1. formation of CoH2(CH3)(PF3)3 from CoH(PF3)3 and CH4 by gas-phase oxidative addition: ωB97X-D3(BJ) (remark: the path may end in a higher isomer of the product) partial charge on the product's cobalt atom (Hirshfeld scheme) -0.20 e